First-principles data

rev-vdW-DF2 run on the reaction Al(CH3)2Cl* → Al(CH3)Cl* + CH3* on Al/Ni-terminated NiAl(110) precovered with 3.0 Me-amd per nm², 1.64 nm² cell, Me-amd: N,N'-dimethylacetamidinate finished: r(Al···C) of the scissile bond in the transition structure = 2.40 Å, absolute value of the transition-state imaginary frequency, frozen slab = 82 1/cm, Bader charge on the adsorbate in the transition state (net) = -0.30 e, ZPE correction to the forward barrier = -0.03 eV